DFT results

hexagonal diamond Si (P63/mmc) was studied in rSCAN (remark: doubtful: it includes the strain energy of another functional's geometry), where its energy relative to the diamond structure equals 13.42 meV/atom.